DFT results

a-SiO2/predominantly crystalline HfO2 with an oxide dipole layer of Sc was studied in r2SCAN with HSE06's opening (remark: a learned potential made the glass), where its computed slab band gap equals 5.103 eV.
amorphous SiO2/largely crystalline HfO2 with a layer of La-Dy oxide containing 75% La and 25% Dy was studied in r2SCAN with HSE06's opening (remark: a learned potential made the glass; 4f levels left out), where its computed slab band gap equals 5.053 eV.
Within r2SCAN with HSE06's opening, amorphous SiO2/largely crystalline HfO2 with a layer of Al-Na oxide containing 50% Al and 50% Na (remark: a learned potential made the glass) is found to have a computed slab band gap of 4.794 eV.
amorphous SiO2/largely crystalline HfO2 with a layer of Al-Ga oxide containing 50% Al and 50% Ga was studied in r2SCAN with HSE06's opening (remark: a learned potential made the glass), where its computed slab band gap equals 4.886 eV.
amorphous SiO2/largely crystalline HfO2 with a layer of Ce-Sr oxide containing 75% Ce and 25% Sr was studied in r2SCAN with HSE06's opening (remark: a learned potential made the glass), where its computed slab band gap equals 2.720 eV.
Within r2SCAN with HSE06's opening, amorphous SiO2/largely crystalline HfO2 with an oxide layer of 10.9×10¹⁴ cations/cm², of which 50% are Al and 50% are Ho (remark: a learned potential made the glass; this method failed its lab check; 4f levels left out) is found to have a computed slab band gap of 4.895 eV.
amorphous SiO2/largely crystalline HfO2 with a layer of Nb-P oxide containing 50% Nb and 50% P was studied in r2SCAN with HSE06's opening (remark: a learned potential made the glass), where its computed slab band gap equals 4.009 eV.
Within r2SCAN with HSE06's opening, amorphous SiO2/largely crystalline HfO2 with an oxide layer of 50% Al and 50% Ti, at 3.6×10¹⁴ cations/cm² (remark: a learned potential made the glass; this method failed its lab check) is found to have a computed slab band gap of 4.638 eV.
amorphous SiO2/largely crystalline HfO2 with a layer of Lu-Ga oxide containing 75% Lu and 25% Ga was studied in r2SCAN with HSE06's opening (remark: a learned potential made the glass), where its computed slab band gap equals 4.945 eV.
Within r2SCAN with HSE06's opening, amorphous SiO2/largely crystalline HfO2 with a layer of Ca-Li oxide containing 75% Ca and 25% Li (remark: a learned potential made the glass) is found to have a computed slab band gap of 4.931 eV.
amorphous SiO2/largely crystalline HfO2 with a layer of Dy-Sc oxide containing 75% Dy and 25% Sc was studied in r2SCAN with HSE06's opening (remark: a learned potential made the glass; 4f levels left out), where its computed slab band gap equals 4.986 eV.
amorphous SiO2/largely crystalline HfO2 with a layer of Sc-Mo oxide containing 75% Sc and 25% Mo was studied in r2SCAN with HSE06's opening (remark: a learned potential made the glass), where its computed slab band gap equals 3.527 eV.
amorphous SiO2/largely crystalline HfO2 with a layer of In-Ti oxide containing 50% In and 50% Ti was studied in r2SCAN with HSE06's opening (remark: a learned potential made the glass), where its computed slab band gap equals 4.273 eV.
amorphous SiO2/largely crystalline HfO2 with a layer of Dy-Ti oxide containing 75% Dy and 25% Ti was studied in r2SCAN with HSE06's opening (remark: a learned potential made the glass; 4f levels left out), where its computed slab band gap equals 4.654 eV.
Within r2SCAN with HSE06's opening, amorphous SiO2/largely crystalline HfO2 with an oxide layer of 75% Sn and 25% Ge (remark: a learned potential made the glass) is found to have a computed slab band gap of 3.739 eV.
Within r2SCAN with HSE06's opening, amorphous SiO2/largely crystalline HfO2 with an oxide layer of 75% Mg and 25% Li (remark: a learned potential made the glass) is found to have a computed slab band gap of 4.874 eV.